Calculated properties

We ran CCSD(T)//ωB97X-D3(BJ) on gaseous FeBr(CO)3 (name: bromotricarbonyliron) (remark: not checked against measurements; a large triples correction; a ground state's spin is unsure) and found that its adiabatic ionization energy is 7.85 eV. We ran detailed balance with unit sticking on optB88-vdW//rev-vdW-DF2 on CH3C(CH2)NH2 adsorbed on Al-terminated NiAl(100) (remark: the same calculation in rev-vdW-DF2 missed its lab check on binding energies) and found that its log10 of the desorption rate constant in s⁻¹ (200 °C) is -8.9, its log10 of the desorption rate constant in s⁻¹ (300 °C) is -4.1 and its log10 of the desorption rate constant in s⁻¹ (400 °C) is -0.7. When Fe on Ge's site in rutile GeO2 (P42/mnm) is calculated with hybrid DFT (HSE06) (remark: less sure for a partly filled d or f shell; the host's gap may be too narrow; this method missed its lab check), the transition level above valence band (+1/0) is 0.23 eV, the transition level below conduction band (+1/0) is 3.55 eV, the transition level above valence band (0/-1) is 1.25 eV and the transition level below conduction band (0/-1) is 2.52 eV. When intact adsorbed H2O2 on α-cristobalite SiO2(101) with 2.4 OSiMe3 and 2.4 OH per nm² (coverage 0.61 per nm²) is calculated with r2SCAN on r2SCAN+rVV10 geometries (remark: one of several forms of this termination; at best metastable, as a reacted form is lower), the shift of the vacuum level by the adsorbate (relative to the adsorbate-free surface) is 0.16 eV. We ran DFT (r2SCAN) on Fe diffusion by exchange with a vacancy in trigonal tantalum hemicarbide (P3̄m1, no. 164) (replacing tantalum, with a tantalum-site vacancy as its partner) (remark: this method missed its lab check) and found that its activation energy of diffusion at a fixed vacancy concentration is 2.63 eV. We ran DD-RSH-CAM on a substitutional Re impurity at the B site in monoclinic Al₇BN₈ (Cm, no. 8) (chemically ordered alloy) (remark: spin-orbit coupling matters here, and is left out; less sure for a partly filled d or f shell) and found that its transition level above valence band (+4/+3) is 0.45 eV, its transition level below conduction band (+4/+3) is 5.44 eV, its transition level above valence band (+3/+2) is 0.75 eV, its transition level below conduction band (+3/+2) is 5.14 eV, its transition level above valence band (+2/+1) is 2.56 eV and its transition level below conduction band (+2/+1) is 3.33 eV. We ran DFT (PBEsol) on wurtzite GaN co-doped with Zn (16.7% of cation sites) and Hf (16.7% of cation sites) ((0001)-oriented film at -2% epitaxial strain, biaxial, one Ga₃₂Zn₈Hf₈N₄₈ special quasirandom structure, uniform switching through the hexagonal layered (h-BN-type) phase) (remark: not checked against measurements) and found that its switching barrier is 447.9 meV per formula unit, its energy of the reversed state relative to the start, with the dopants left in place is -3.6 meV per formula unit and its spontaneous polarization (half the charge switched along c) is 132.8 μC/cm². We ran hybrid DFT (HSE06) on Mo on Al's site in Al2SbAs (P-4m2) (an ordered alloy) and found that its distance from the Mo atom to its nearest neighbour, As (charge +1) is 2.49 Å, its displacement of the Mo atom from the lattice site (charge +1) is 0.13 Å, its distance from the Mo atom to its nearest neighbour, As (charge 0) is 2.52 Å and its displacement of the Mo atom from the lattice site (charge 0) is 0.29 Å. We ran r2SCAN+rVV10 on the reaction Zr(HCOO)2* + F* + HCOOH(g) → Zr(HCOO)3* + HF(g) at the added Zr atom (originally bonded to 6 F) on β-ZrF4(100) with one added ZrF4 unit (1.54 nm² cell) (remark: not checked against measurements) and found that its reaction energy of the ligand's uptake is -0.07 eV. When the Sn–vacancy pair (Sn_C–V_C) in cubic diamond (carbon) (ground-state configuration in each charge state) is calculated with DD-r2SCAN, the lowest principal value of the elastic dipole (positive if it expands the crystal) (charge -1, Fermi level at the valence band top) is 1.7 eV, the middle principal value of the elastic dipole (positive if it expands the crystal) (charge -1, Fermi level at the valence band top) is 43.3 eV and the highest principal value of the elastic dipole (positive if it expands the crystal) (charge -1, Fermi level at the valence band top) is 50.1 eV. When CF on the hydroxylated (001) facet of anatase-phase TiO₂ carrying 4.7 terminal OH groups per nm² (coverage 0.78 × 10¹⁴ cm⁻², molecular state) is calculated with r2SCAN+rVV10 (remark: not checked against measurements; a self-trapped state could be lower; the gap nearly closes, so it's sensitive to the cell and method; the real surface's reconstruction is left out; at best metastable, as a reacted form is lower in r2SCAN+rVV10; a bond of the surface opens), the adsorption energy (negative if bound) is -3.22 eV. We ran PBEsol on HSE06 geometries on the Mg–N complex (Mg_Al–N_O) in α-aluminium oxide (charge 0, spin 1, about C1 symmetry, nucleus: O with 4 Al at 1.86 to 1.99 Å, 2.58 Å from the atom with the most spin) and found that its isotropic ¹⁷O hyperfine coupling a is -4.82 MHz, its axial ¹⁷O hyperfine coupling b (A∥ = a + 2b) is -6.21 MHz, its quadrupole coupling eQVzz/h of ¹⁷O is 1.60 MHz and its net spin on the atom (in its Voronoi cell) is 0.071 electrons. We ran transition-state theory on r2SCAN+rVV10 on Zr_1 on Ir(100) (remark: this method missed its lab check on barriers; the prefactor is assumed, and may be tenfold off) and found that its rate per path of exchange with a surface atom (25 °C) is 3.9e-17 s⁻¹, its rate per path of exchange with a surface atom (100 °C) is 2.4e-11 s⁻¹, its rate per path of exchange with a surface atom (250 °C) is 9.6e-05 s⁻¹ and its rate per path of exchange with a surface atom (400 °C) is 0.44 s⁻¹. We ran r2SCAN+rVV10//rev-vdW-DF2 on the reaction NiCp(NO)* → Ni(NO)* + (Cp)* on Si-terminated NiSi2(111) precovered with 7.8 Cl per nm² (A = 1.15 nm²) (remark: the same calculation in rev-vdW-DF2 missed its lab check on clean surfaces' barriers; the surface itself rearranges; the layer rearranges into a higher form than its reference, and a lower one may exist; the clean surface was searched harder than the layer; only an estimate, as no saddle converged; it binds differently on the clean surface) and found that its energy of the transition state less that on the clean surface, both relative to the gas is 2.29 eV. When an ordered alloy with Ge on 1 of 8 Ga sites in GaN (P63mc) (wurtzite structure, neutral Ga7GeN8 cell of symmetry P3m1, in tension along [0001], other stresses relaxed) is calculated with DFT (r2SCAN) (remark: run without spin, though a magnetic state lies lower at the highest stress), the strain energy (at 11.9% tensile strain) is 126.6 meV/atom, the strain energy (at 12.5% tensile strain) is 137.9 meV/atom, the strain energy (at 13.1% tensile strain) is 149.7 meV/atom, the strain energy (at 13.8% tensile strain) is 161.2 meV/atom, the strain energy (at 14.4% tensile strain) is 172.8 meV/atom and the strain energy (at 15% tensile strain) is 184.5 meV/atom. When a short-circuited Ir(111)/Hf₀.₅Zr₀.₅O₂(111)/Ir(111) capacitor with the film in the ferroelectric Pca2_1 phase (6 cation planes thick, ordered alloy, fcc Ir strained to fit the film, abrupt single-domain model, polarization counted from cubic fluorite, with 1/2 O removed for each outermost cation at its top interface, polarized toward the top interface) is calculated with TASK on r2SCAN+rVV10 geometries (remark: not checked against measurements), the shift of the top interface's electron barrier from the stoichiometric interface's is -0.36 eV.